DFT results

formula, space group, case, method, remark, result
CuCo2, "P-3m1, No. 164", -, DFT (PBEsol), without LO-TO splitting, highest phonon wavenumber at q = 0 (without LO–TO splitting) 300 cm-1
NbTaIn2O8, "P2, No. 3", +1.2% biaxial strain in the (010) plane, PET-MAD-S 1.6 (machine-learned potential), -, volume per atom 12.2 Å³/atom
In2Bi3Sb, P-6m2, -4.5% uniaxial strain along [0001], DFT-LDA, "doubtful: the k-mesh, or the interpolation on it, may be too coarse", volume per atom 27.6 Å³/atom
As2Se5, "C2/m, No. 12", -, PET-OMat-S (machine-learned potential), doubtful: it includes the strain energy of another functional's geometry, formation enthalpy -0.03 eV/atom